Hf6RhIn2 in P-62m by SevenNet-0 (machine-learned potential) (remark: without LO-TO splitting) -> highest-frequency Γ mode without LO–TO splitting 138 cm^-1